First-principles data

r²SCAN gives CoUGe [P63/mmc] a plasma frequency of 1.25 eV, a rms Fermi velocity of 1.48 ×10⁵ m/s, a resistivity times mean free path of 50.0 ×10⁻¹⁶ Ω m², a lowest plasma frequency of 1.13 eV, a highest plasma frequency of 1.31 eV and a resistivity times mean free path along best axis of 46.6 ×10⁻¹⁶ Ω m².

r²SCAN gives Np2CaSrO8 [P2/c] a distance to the next valence band of its spin of 0.00 eV.